First-principles data

Compound, Symmetry, Case, Theory, Remark, Result
SnPbSe2, R-3m, -1.2% biaxial strain in the (10-10) plane, DFT-PBE, -, strain energy 2.081 meV per atom; average in-plane stress (tensile positive) -1.001 GPa
MoS2, -, "free-standing 2D crystal, uniaxially strained by +3% along a shortest lattice vector, transverse dimensions unchanged", DFT-HSE06, doubtful: it includes the strain energy of another functional's geometry, strain energy 8.133 meV per atom
tetragonal ordered Ge0.9Si0.1, "I-4m2, no. 119", +1.5% shear deformation between [100] and [001], GFN1-xTB (tight binding), -, strain energy 0.687 meV per atom; tangential stress 0.609 GPa
Ge7Si, P3m1, -1.5% uniaxial strain along [11-20], PET-OMAD-S (machine-learned potential), -, strain energy 1.842 meV per atom; tension-positive uniaxial stress -1.747 GPa
LiAg3Cl2Br2, P4mm, +1% uniaxial strain along [100], PET-OMAD-S (machine-learned potential), -, strain energy 0.187 meV per atom; tension-positive uniaxial stress 0.275 GPa
wurtzite ZnSe, -, +2% (0001) biaxial strain, Stillinger-Weber (force field), -, strain energy 6.589 meV per atom; average in-plane stress (tensile positive) 2.382 GPa
trigonal GaTlSSe, "P3m1, no. 156", +2.25% (0001) biaxial strain, PET-OMAD-S+D3(BJ) (machine-learned potential), -, strain energy 6.534 meV per atom; average in-plane stress (tensile positive) 1.880 GPa
InTlS2-III, -, +2% (11-20) biaxial strain, WC, -, strain energy 5.468 meV per atom; average in-plane stress (tensile positive) 1.813 GPa
tetragonal ordered Cs3Cd0.5Zn0.5Br5, "I-42m, no. 121", +2% (001) biaxial strain, PET-OMAD-S (machine-learned potential), -, strain energy 1.195 meV per atom; average in-plane stress (tensile positive) 0.237 GPa
monoclinic Cd6Se5Te, "Cm, no. 8", -0.8% (100) biaxial strain, bond-order (force field), -, strain energy 0.925 meV per atom; average in-plane stress (tensile positive) -0.652 GPa
monoclinic ordered Hf0.5Ti0.5O2, "P21/c, no. 14", "+2% uniaxial deformation along [100], cell otherwise fixed", PET-MAD-S 1.6 (machine-learned potential), -, strain energy 4.583 meV per atom; tension-positive uniaxial stress 6.323 GPa
tetragonal InScYN3, "I4mm, no. 107", "+2% biaxial strain in (100), no Poisson relaxation", PET-OMAD-S (machine-learned potential), -, strain energy 12.11 meV per atom; average in-plane stress (tensile positive) 7.345 GPa